Calculations on polar o-phase HfO2 with Zr replacing 25% of the cations plane by plane, in adjacent cation planes normal to its b axis (zero stress, Hf24Zr8O64 supercell, single domain, axis 1 ∥ long axis, axis 3 ∥ P (fluorite reference)) with DFT-r2SCAN (remark: not checked against measurements) yield a piezoelectric coefficient e33 of -1.33 C m⁻², a piezoelectric coefficient e31 of -1.85 C m⁻², a piezoelectric coefficient e32 of -1.55 C m⁻², a piezoelectric coefficient e15 of -0.29 C m⁻² and a piezoelectric coefficient e24 of 0.65 C m⁻².

Calculations on wurtzite GaN with 50% Y on the cation sublattice (cell and ions relaxed to zero stress, one Ga24Y24N48 SQS cell, single ferroelectric domain) with DFT-r2SCAN (remark: not checked against measurements) yield a piezoelectric coefficient e33 of 2.48 C m⁻², a piezoelectric coefficient e31 of -0.69 C m⁻², a piezoelectric coefficient e15 of -0.12 C m⁻² and an e31,f of -2.42 C m⁻².

With DFT-PBEsol, we obtain for polar orthorhombic (Pca21) Hf0.5Zr0.5O2 with Ge on 6.25% of the cation sites ((001) film at +2% biaxial strain, one quasi-random Hf15Zr15Ge2O64 cell, single domain, axis 1 the long one and 3 along the polarization as counted from fluorite) (remark: not checked against measurements) a piezoelectric coefficient e33 of -2.32 C m⁻², a piezoelectric coefficient e31 of -3.42 C m⁻², a piezoelectric coefficient e32 of -1.92 C m⁻², a piezoelectric coefficient e15 of -0.70 C m⁻² and a piezoelectric coefficient e24 of 0.62 C m⁻².

With DFT-r2SCAN, we obtain for polar orthorhombic (Pca21) Hf0.5Zr0.5O2 with Si on 6.25% of the cation sites and uncompensated vacancies on 1.56% of the O sites (stress-free, one quasi-random Hf15Zr15Si2O63 cell, single domain, axis 1 the long one and 3 along the polarization as counted from fluorite) (remark: not checked against measurements; the polar phase is strongly distorted) a piezoelectric coefficient e33 of -1.66 C m⁻², a piezoelectric coefficient e31 of -2.12 C m⁻², a piezoelectric coefficient e32 of -1.42 C m⁻², a piezoelectric coefficient e15 of -0.40 C m⁻² and a piezoelectric coefficient e24 of 0.63 C m⁻².

With DFT (LDA), we obtain for wurtzite-type GaN with calcium substituted on 16.7% and silicon on 16.7% of the cation sites (film orientation (0001), -2% biaxial strain, single quasi-random Ga32Ca8Si8N48 supercell, mono-domain) (remark: not checked against measurements; functionals disagree widely) a piezoelectric coefficient e33 of 0.53 C m⁻².

Calculations on wurtzite Al0.75Sc0.25N with 16.7% La on the cation sublattice (film orientation (0001), -2% biaxial strain, single quasi-random Al28Sc12La8N48 supercell, mono-domain) with DFT-r2SCAN (remark: not checked against measurements) yield a piezoelectric coefficient e33 of 1.41 C m⁻², a piezoelectric coefficient e31 of -0.75 C m⁻², a piezoelectric coefficient e15 of -0.71 C m⁻² and an e31,f of -1.40 C m⁻².

With r2SCAN+rVV10, we obtain for polar orthorhombic (Pca21) HfO2 with Mg on 3.12% of the cation sites and compensating vacancies on 1.56% of the O sites ((001) layer strained biaxially by +2%, random alloy modelled by a single Hf31MgO63 SQS, no domain walls, long axis as 1 and polarization direction as 3, fluorite taken as the nonpolar reference) (remark: not checked against measurements) a piezoelectric coefficient e33 of -1.91 C m⁻², a piezoelectric coefficient e31 of -2.79 C m⁻², a piezoelectric coefficient e32 of -1.76 C m⁻², a piezoelectric coefficient e15 of -0.54 C m⁻² and a piezoelectric coefficient e24 of 0.41 C m⁻².

With DFT (LDA), we obtain for wurtzite AlN with Si on 6.25% of the cation sites and compensating vacancies on 2.08% of the cation sites ((0001) film at +1% biaxial strain, one quasi-random Al44Si3N48 cell, single domain) (remark: not checked against measurements) a piezoelectric coefficient e33 of 1.86 C m⁻², a piezoelectric coefficient e31 of -0.59 C m⁻², a piezoelectric coefficient e15 of -0.30 C m⁻² and an e31,f of -1.20 C m⁻².